{"formula": "Sc₃TaO₇", "sg": "C222₁, orthorhombic", "xc": "PBEsol", "remark": "without LO-TO splitting", "highest optical phonon frequency at Γ [1/cm]": 928}
{"formula": "Cu2HgSiS4", "sg": "Pmn21", "xc": "PBEsol", "formation energy per atom [eV atom⁻¹]": -0.45}
{"formula": "AgCu₂Ga", "sg": "P4/mmm, tetragonal", "xc": "MACE-MPA-0 (machine-learned potential)", "remark": "without LO-TO splitting", "highest optical phonon frequency at Γ [1/cm]": 192}
{"formula": "MgRh₂In", "sg": "Fm-3m, cubic", "xc": "rSCAN", "cell volume per atom [Å^3/atom]": 15.6}